DFT results

## Ba2AlNbO6 [Fm-3m], +1.2% uniaxial strain along [111]
PBEsol results
static dielectric constant: 27.7

## In3GaAlAs5 [No. 8]
r²SCAN results
remark: doubtful
static dielectric constant: 14.1